Simulation summary

| Compound | System | Theory | Shortest distance from the molecule's O to the surface's Mo [Å] | Height of the precursor's Mo above the undisturbed layer's top heavy atom [Å] | Net Bader charge of the adsorbed molecule [e] |
|---|---|---|---|---|---|
| bare molybdenum(110) | Mo(CO)6 adsorbed on a full inhibitor layer of acetic acid (bound by AcOH → C2H3O* + O* + ½ H2; 3.9 per nm²), less one molecule per cell,, surface cell area 1.54 nm² | r2SCAN+rVV10 | 3.15 | 2.1 | -0.06 |